DFT results

Formula	Symmetry	Method	Result
cubic Al1 Cu4 Sc1	F-43m, no. 216	r²SCAN	electrons per atom (filled shells, Sc 3d) 1.9; band centre from the Fermi level (filled shells, Sc 3d) -2.58 eV; electrons per atom (filled shells, Cu 3d) 9.7; band centre from the Fermi level (filled shells, Cu 3d) -3.34 eV; electrons per atom (filled shells, Al 3p) 3.0; band centre from the Fermi level (filled shells, Al 3p) -2.93 eV
orthorhombic Cr2 Ge1 Rh5	Pbam, no. 55	r²SCAN	electrons per atom (filled shells, Cr 3d) 4.8; band centre from the Fermi level (filled shells, Cr 3d) -2.27 eV; electrons per atom (filled shells, Rh 4d) 8.3; band centre from the Fermi level (filled shells, Rh 4d) -2.98 eV; electrons per atom (filled shells, Ge 4s) 1.3; band centre from the Fermi level (filled shells, Ge 4s) -9.86 eV
monoclinic Ag1 Cl3 K1 Rb1	P2₁/m, no. 11	r2SCAN+rVV10	electrons per atom (filled shells, Rb 4p) 6.0; band centre from the valence band top (filled shells, Rb 4p) -8.89 eV; electrons per atom (filled shells, K 3p) 6.0; band centre from the valence band top (filled shells, K 3p) -11.33 eV; electrons per atom (filled shells, Ag 4d) 9.9; band centre from the valence band top (filled shells, Ag 4d) -1.92 eV
Nb2AuZn	P21/m	r²SCAN	electrons per atom (filled shells, Nb 4d) 4.5; band centre from the Fermi level (filled shells, Nb 4d) -1.89 eV; electrons per atom (filled shells, Au 5d) 9.5; band centre from the Fermi level (filled shells, Au 5d) -5.16 eV; electrons per atom (filled shells, Zn 3d) 9.9; band centre from the Fermi level (filled shells, Zn 3d) -7.47 eV